LaIr₂GeSi (space group I4mm), neutral missing iridium atom (v(Ir)), 25-atom supercell, referenced to the pure elements | r2SCAN+SOC (remark: doubtful: it includes the strain energy of another functional's geometry) | energy of formation: 1.67 eV
MgIn6Sn2 (space group P-3m1), (11-20) surface, 7.8 Å film | MACE-MPA-0 (machine-learned potential) | E_surf: 0.30 J/m^2